Computed values

Q: What does r²SCAN give for hexagonal Co3LaSiB in No. 191?
A: The mass density is 7.74 g/cm³, the formation energy ΔEcp relative to the most competing phases is 55 meV per atom, the cohesion energy is 5.23 eV atom⁻¹ and the DOS at the Fermi level is 0.33 per eV per atom.